Q: What does hybrid DFT (HSE06) give for Ga2Al2B3P7 (R3m)?
A: The calculated band gap is 1.35 eV.

Task: estimate the DFT (LDA) result for GeS2 (P3121) (remark: doubtful: it includes the strain energy of another functional's geometry).
Answer: formation energy -0.32 eV per atom
Measurements on GeS2 (phase not stated) find a formation enthalpy of -125.4 kJ/mol (298 K).